DFT results

DFT (PBE) gives BAlAsSb (#160) a density ρ of 4.596 g/cm^3, a mean nearest-neighbour (NN) spacing of 2.250 Å, a lattice constant a of 3.883 Å, a c-axis lattice parameter of 19.46 Å and a mean distance between the boron site and the 4 closest atoms of 2.299 Å.
DFT (PBE) gives Li₂AuP (#63) a density ρ of 5.915 g/cm^3, a mean nearest-neighbour (NN) spacing of 2.475 Å, a lattice constant a of 7.631 Å, a b-axis lattice constant of 6.159 Å, a c-axis lattice parameter of 5.777 Å and a mean distance between the lithium site and the 15 closest atoms of 3.074 Å.